Simulation summary

compound, space group, functional, enthalpy of formation [eV per atom]
Pt6Ge5, "P21/m, #11", r2SCAN, -0.45